crystal	symmetry	system	theory	remark	result
GaB2NP2	P3m1	-	GGA-PBEsol	-	calculated band gap 0.98 eV
ZrTi2Te6	P-31m	-	r2SCAN+rVV10	-	energy of formation -0.90 eV per atom
NiCu	R-3m	-	TM	-	energy of formation 0.02 eV per atom
TiAl3-type NbGa3	-	-0.8% axial strain in the [001] direction	r²SCAN	-	mean transverse strain 0.125 %
BaCaAg2AsP	C2/m	-	r2SCAN+SOC	doubtful: it includes the strain energy of another functional's geometry	energy of formation -0.89 eV per atom
SrPd2SiSb	I4mm	-	MS1	-	calculated band gap 0.00 eV
ordered Mg0.5Cd0.5S	P3m1	-3% uniaxial deformation along [1-100], cell otherwise fixed	RS-DDH	-	calculated band gap 3.37 eV
BaSrCaB2O6	Cm	-	r²SCAN	-	mean distance from Ba to its 13 nearest neighbours 2.924 Å; mean distance from Sr to its 13 nearest neighbours 2.878 Å
In2Ga2As3Sb	P3m1	(0001) biaxial strain, ε_∥ = +1%, ε_⊥ = 0	rev-vdW-DF2	-	energy relative to the unstrained cell 1.951 meV/atom; mean in-plane stress, positive in tension 1.141 GPa
RbKPdBrCl3	Pm	-	MS2	-	calculated band gap 1.89 eV
BaCa2Pb3S6	C2/m	-	GGA-PBEsol	-	static permittivity 29.5
SnZrS2Te2	Cm	-	r²SCAN	-	density of states within about 0.2 eV of the Fermi level 0.180 states/eV per atom